Calculated properties

InPdSr [Pnma] by PET-OMat-S (machine-learned potential) -> formation energy -0.66 eV atom⁻¹
Zn4Cd3Te7 [R3m], neutral Cd vacancy (V_Cd) (site 3 of 3), 42-atom simulation cell, with respect to the elemental phases by HSE06 (remark: doubtful: it includes the strain energy of another functional's geometry) -> formation energy 3.04 eV
BiPd2Sr [R-3m] by PBEsol (remark: doubtful) -> electronic DOS in a window of about ±0.4 eV centered on the Fermi energy 0.474 states/eV per atom
Al4Ti2Hf(101) slab [I4/mmm], t_film = 12.4 Å by SOGGA -> workfunction 4.43 eV
Au2CuMg3Ba3 [P-62m] by PET-OMAD-S (machine-learned potential) -> formation energy -0.31 eV atom⁻¹
Ti6PbSrO14 [Pm] by r2SCAN0 -> strong optical absorption onset E_onset at 10 μm⁻¹ 5.374 eV, reflectance (589 nm) 13.94 %, refractive index at 589 nm 2.191, extinction coefficient k at 589 nm 0.000, refractive index at 193 nm 2.897, extinction coefficient k at 193 nm 1.263
Ga2Rh3Mn(11-20) slab [P-3m1], t_film = 6.3 Å by HSE06 -> workfunction 4.59 eV
GeBiTe3 [P-31m] by rVV10 (remark: without LO-TO splitting) -> highest phonon wavenumber at q = 0 (without LO–TO splitting) 263 1/cm
ThCs2I6 [P-3m1] by SOGGA (remark: doubtful) -> electron effective mass 1.65 mₑ
Ti2Sc2Ge2N(100) slab [I4/mmm], t_film = 4.0 Å by PBEsol -> surface energy σ 1.74 J/m^2
NiPtPdTe6 [P312] by HSE06 (remark: doubtful: it includes the strain energy of another functional's geometry) -> formation energy -0.39 eV atom⁻¹
Ti4Ru5Ga [P4/mmm], Si substituting for Ga, 1 in 4 by PBEsol -> substitution energy E_sub -0.72 eV
CuAu2Sr(10-10) slab [R-3m], t_film = 10.2 Å by PBEsol -> electronic DOS in a window of about ±0.2 eV centered on the Fermi energy 0.353 states/eV per atom
NaBC [P63/mmc] by PBEsol -> computed largest gap near EF 0.829 eV, computed energy separation between the highest filled and lowest empty states 0.829 eV
LaCuPdSb2 [P4/nmm], neutral Sb vacancy (4-fold site), 40-atom cell by r2SCAN+D3(BJ) -> electronic DOS in a window of about ±0.4 eV centered on the Fermi energy 0.391 states/eV per atom
Cd3LiCsO4(010) slab [Cm], t_film = 7.5 Å by TM -> electron affinity χ 3.36 eV